compound, symmetry, case, functional, result
SmPd2Ge2, I4/mmm, -, r2SCAN, dω_max/dP 4.9 cm-1/GPa; Grüneisen parameter γ_i of the highest-wavenumber mode 2.36; min. Grüneisen γ (modes ≥ 50 cm-1) 1.85; bulk modulus 120 GPa
SiPN3, P2_1, 300 K, r2SCAN, cubic anharmonicity of the forces at classical thermal amplitudes as a percentage of the harmonic term 11; percentage share of four-phonon interactions in the scattering of heat-conducting phonons 4; wave-like tunneling share of κ_L in percent 0.00